Simulation summary

Task: estimate the DFT-PBEsol result for Mg substituting for In (next to 3 As, 2 In and 1 Sb) in In3AsSb2 (P1) (1 in 18) (remark: doubtful).
Answer: ΔE_sub -0.61 eV

Q: What does DFT-r2SCAN give for Ge_Si in strontium metasilicate (SrSiO3) (Pna21, no. 33) (1 out of 8)?
A: The ΔE_sub is 3.80 eV.

Q: What does DFT-PBEsol give for N_O (site 3 of 3) in Rb2LiAsO4 (Cmc21, no. 36) (1 out of 24)?
A: The ΔE_sub is 5.04 eV.

Task: estimate the DFT-PBEsol result for In_Zn (site 3 of 4) in Cd4Zn4S7Se (P3m1, no. 156) (1 out of 12).
Answer: ΔE_sub 1.25 eV